PET-OMat-S (machine-learned potential) predicts that HfZr2TiC2N2 in No. 12 has a formation energy referenced to the R-3m phases of HfTi3C2N2 and HfZr3C2N2 of 33.74 meV per atom. r²SCAN predicts that MgIn4Ga4 in No. 139 has a lattice constant a of 9.097 Å and a unit cell dimension c of 4.764 Å. optB88-vdW predicts that N_{i}⁰ in ScHf3Te8 in No. 12 (24-atom supercell, elemental reference states) (remark: doubtful: it includes the strain energy of another functional's geometry) has an E_f of 0.10 eV. PET-OMAD-S (machine-learned potential) predicts that La_{Pt}⁰ (site 1 of 2) in La5Pt2Sn in No. 69 (32-atom supercell, elemental reference states) has an E_f of 2.96 eV. HSE06 predicts that Ba4Hg2AsP3 in P1 has a calculated energy band gap of 0.92 eV. TM gives Li_{i}⁰ in MnO2 in No. 58 (supercell of 24 atoms) a density of states N(E) averaged over approximately EF ± 0.4 eV of 0.183 states/eV per atom, a net spin magnetization integrated over the cell of 0.024 Bohr magnetons and a highest spin moment of any atom of 2.524 Bohr magnetons. HSE06 predicts that Ti6WIr5(010) surface in No. 65 (19.3 Å slab) has a density of states N(E) averaged over approximately EF ± 0.2 eV of 0.382 states/eV per atom. r²SCAN predicts that the (001) surface of ScMnGe in P4/nmm (13.4 Å film) has a work function φ of 3.11 eV. r2SCAN+SOC gives the (110) surface of TaAl in I41/amd (11.1 Å film) (remark: doubtful: it includes the strain energy of another functional's geometry) a specific surface energy of 2.43 J m-2. HSE06 predicts that F_{Cl} in Rb4AuI2Cl in No. 10 (sublattice concentration 1/4) has a calculated widest DOS gap near the Fermi level EF of 3.860 eV and a calculated occupied-unoccupied gap of 3.860 eV. r2SCAN+SOC predicts that a neutral Cu vacancy in Au2Cu3 in R-3m (35-atom cell) has a density of states N(E) averaged over approximately EF ± 0.4 eV of 0.290 states/eV per atom. HISS predicts that MgLa5Sc2 in I4mm (remark: doubtful: it relaxed to a cell whose proportions differ from the given one's by over 8%) has a density of states N(E) averaged over approximately EF ± 0.4 eV of 0.931 states/eV per atom. HSEsol predicts that a slab model of the (0001) surface of Mn2Ga2Si (≈10-Å-thick layer with the outermost Ga substituted by Al, indices in the ordered crystal's lattice basis) has a calculated energy band gap of 0.00 eV. PBEsol predicts that CrIr3 in Pm-3m has a lattice constant a of 3.777 Å. As measured, it has a = 3.801 Å (α', ordered Cu3Au type). HSE06 predicts that Cs2MgPbAsP in No. 25 has a density of states N(E) averaged over approximately EF ± 0.4 eV of 0.168 states/eV per atom. r²SCAN predicts that Ag2CuAlTe4 in No. 5 has a density of states N(E) averaged over approximately EF ± 0.4 eV of 0.557 states/eV per atom. rVV10 predicts that ZrAgPdSn in No. 216 (remark: doubtful: it includes the strain energy of another functional's geometry) has a formation energy referenced to the Fm-3m phases of ZrPd2Sn and ZrAg2Sn of -21.08 meV per atom. r2SCAN+D3(BJ) predicts that Sb substituting for Te in K3TaSeTe3 in R3m (1 in 12) (remark: doubtful: it includes the strain energy of another functional's geometry) has a substitution energy E_sub of 2.22 eV. PET-MAD-S 1.6 (machine-learned potential) gives B4As3P in No. 186 a bulk modulus B of 139 GPa. r2SCAN+SOC gives Ba3Ge2Si2 in No. 71 a density of states N(E) averaged over approximately EF ± 0.4 eV of 0.519 states/eV per atom. HSE06 gives La_{Lu}⁰ in LaLuO3 in No. 148 (supercell of 30 atoms) a calculated widest DOS gap near the Fermi level EF of 5.410 eV and a calculated occupied-unoccupied gap of 5.410 eV. Experimentally, undoped LaLuO3 (perovskite, Pnma) has an optical gap of 5.6 eV. PBEsol gives La5AsP3Sb in No. 8 a calculated energy band gap of 0.00 eV. r2SCAN+rVV10 gives NbWMo2Te8 in No. 187 a lattice constant a of 3.577 Å and a unit cell dimension c of 28.25 Å. MS-B86bl predicts that Ta3NbCr3 in P-6m2 (remark: doubtful: it includes the strain energy of another functional's geometry) has a formation energy referenced to the P6/mmm phases of Ta4Cr3 and Nb4Cr3 of -1.309 meV per atom. vdW-DF predicts that P substituting for O (next to 2 Ni) in Y2Ni2O7 in Fd-3m (1 in 28) has a net spin magnetization integrated over the cell of 4.981 Bohr magnetons and a highest spin moment of any atom of 0.709 Bohr magnetons. PBEsol predicts that Pd3In2As(100) surface in No. 36 (17.4 Å slab) (remark: doubtful: the cells may differ in a second way, such as a distortion that only some of them made, so their differences needn't come from the stated change) has a specific surface energy of 1.01 J m-2. PBEsol+DMFT predicts that Mn4NiPd3 in No. 139 (remark: not the ground state) has a largest long-lived d-shell local moment in the paramagnetic state of 3.846 Bohr magnetons and a max. d-shell μ_inst of 3.943 Bohr magnetons. PET-OMat-S (machine-learned potential) predicts that Sr_{Ba} in Ba2Au4AgZn3 in No. 21 (sublattice concentration 1/6) has a substitution energy E_sub of -0.01 eV. r2SCAN+SOC predicts that LaTaSi3(11-20) surface in No. 194 (12.4 Å slab) (remark: doubtful: it includes the strain energy of another functional's geometry) has a specific surface energy of 1.69 J m-2. PET-OMat-S (machine-learned potential) predicts that VCo2Ga3 in No. 123 has an elastic constant C44 of 104.4 GPa, an isotropic Poisson ratio (VRH) of 0.316, an isotropic aggregate VP of 5.458 km/s, a transverse sound velocity vt of the polycrystalline aggregate of 2.829 km/s and a Debye temperature (elastic) of 403.9 K. PBEsol predicts that La substituting for V in zircon-type ScVO4 in I41/amd (25% La) has a calculated occupied-unoccupied gap of 0.548 eV. SevenNet-0 (machine-learned potential) gives Vac_{Si}⁰ in BaAlSiF in No. 129 (32-atom supercell, elemental reference states) an E_f of 1.10 eV.